Simulation summary

1. Ta4FeCu3 (P4/mmm): DFT (PBEsol) density of electronic states g(E) within roughly 0.2 eV on either side of the Fermi level 1.012 states/eV per atom, Voigt–Reuss–Hill shear modulus 54.71 GPa, Young's modulus (Voigt–Reuss–Hill average) 150.7 GPa, elastic tensor component C11 254.7 GPa, elastic tensor component C12 192.5 GPa, elastic tensor component C13 171.5 GPa
2. Sc2AgZn (Pmma, #51): r2SCAN meta-GGA density of electronic states g(E) within roughly 0.2 eV on either side of the Fermi level 0.693 states/eV per atom
3. Zr3NiGe2Si2 (Pmm2): BEEF-vdW density of electronic states g(E) within roughly 0.2 eV on either side of the Fermi level 0.405 states/eV per atom
4. Sc4RhAg3 (P4/mmm): rev-vdW-DF2 density of electronic states g(E) within roughly 0.2 eV on either side of the Fermi level 0.891 states/eV per atom
5. FePt2Ni (I4/mmm, #139): r2SCAN meta-GGA density of electronic states g(E) within roughly 0.2 eV on either side of the Fermi level 0.817 states/eV per atom, Fermi velocity averaged over the Fermi surface 3.430 10⁵ m/s, spin polarization around the Fermi energy -62.97 %, maximum site-projected spin moment 3.358 μB
6. LaCu3P2 (P-3m1, #164): HSE06 hybrid DFT density of electronic states g(E) within roughly 0.2 eV on either side of the Fermi level 0.036 states/eV per atom
7. Cu3Se2 (R32, #155): DFT-LDA density of electronic states g(E) within roughly 0.2 eV on either side of the Fermi level 0.866 states/eV per atom
8. TiBi2ScO6 (R3, #146): rev-vdW-DF2+U (remark: doubtful: a missing or small moment may come from starting with too little spin, or none) density of electronic states g(E) within roughly 0.2 eV on either side of the Fermi level 0.205 states/eV per atom
9. Ca2MgNi4Al3 (P-4m2, #115), ε_[001] = -0.8%, uniaxial: WC (remark: doubtful) density of electronic states g(E) within roughly 0.2 eV on either side of the Fermi level 0.562 states/eV per atom
10. Ir2Rh3Pt2 (C2/m, #12): vdW-DF2 density of electronic states g(E) within roughly 0.2 eV on either side of the Fermi level 1.395 states/eV per atom
11. Ti6In2O (P-3m1, #164), initialized in the P-3m1 phase: HSE06 hybrid DFT density of electronic states g(E) within roughly 0.2 eV on either side of the Fermi level 0.506 states/eV per atom
12. TiMnAu4Zn2 (P4/mmm): DFT (PBEsol) density of electronic states g(E) within roughly 0.2 eV on either side of the Fermi level 0.573 states/eV per atom, spin polarization around the Fermi energy -5.37 %, maximum site-projected spin moment 3.781 μB